DFT (LDA) predicts that alpha-PbO2-type MgH2 (Pbcn starting configuration) has an energy relative to the rutile phase of -2.47 meV atom⁻¹.
RPA@r²SCAN predicts that fluorite-type MgF2 has an energy relative to the rutile phase of 152.8 meV atom⁻¹.